First-principles data

ZrTiN$_2$ [P4/mmm] was studied in r2SCAN meta-GGA, where its density of states within about 0.2 eV of the Fermi level equals 0.420 states/eV per atom, its mean Fermi velocity equals 7.235 10⁵ m/s and its energy relative to the C2/m structure equals 24.43 meV/atom.
VAsF [Cmmm] was studied in r2SCAN+D3(BJ) (remark: not the ground state), where its calculated band gap equals 0.00 eV.
SnSiO4 [P321] was studied in r2SCAN meta-GGA, where its lattice constant a equals 5.299 Å, its lattice constant c equals 9.584 Å, its density equals 3.004 g/cm³ and its mean distance to the nearest neighbour equals 1.743 Å.
Within TPSS, LaBiFe2O6 [R3] (remark: doubtful: it includes the strain energy of another functional's geometry) is found to have a formation energy of -1.74 eV/atom.
BaPbZr$_2$O$_6$ [Amm2] was studied in DFT (PBEsol), where its calculated smallest direct gap equals 3.733 eV.
Within HSE06 hybrid DFT, GeC3O8 [C2] is found to have a calculated smallest direct gap of 6.362 eV.
Within DFT-LDA, Cs2TiF6 [P-3m1] (+1.2% uniaxial strain along [1-100]) is found to have an energy relative to the unstrained cell of 0.283 meV/atom and a uniaxial stress, positive in tension of 0.524 GPa.
ZrVSi2 [Pmmm] (on the lattice of NbVSi2) was studied in DFT (PBEsol), where its density of states within about 0.2 eV of the Fermi level equals 0.642 states/eV per atom.